Simulation summary

With r²SCAN, we obtain for MnMo3B4 [Pmm2] a manganese electric field gradient (V_zz) of -1.43 ×10²¹ V/m², a η_Q(Mn) of 0.16, a modulus of the manganese nuclear quadrupole coupling e²Qq/h of 11.4 MHz and a highest nuclear quadrupole resonance frequency of manganese of 3.41 MHz.
Calculations on Zn5AuPd [P4/mmm] with r²SCAN yield an optical dielectric constant (real part, 633 nm) of -17 and an ε″(633 nm) of 12.
With r²SCAN, we obtain for Ga4ZnNi [I4/mcm] an electronic DOS at the Fermi energy of 0.32 per eV per atom.
With r²SCAN, we obtain for Ga3Ba4Si [Pmm2] a 3p orbital population per Si atom (occupied states) of 3.7 and a silicon 3p band centre (filled states only, Fermi level at zero) of -1.60 eV.